Calculated properties

C12H9CdN3O4 (P-1)
functional: r2SCAN+rVV10
mean Cd Bader volume: 15.6 Å3
mean C Bader volume: 9.2 Å3
mean O Bader volume: 15.9 Å3
mean N Bader volume: 12.0 Å3
mean H Bader volume: 6.1 Å3

Cu2Al6O5(BO3)4 (Cm)
functional: HSE06 hybrid DFT
theoretical direct band gap: 4.14 eV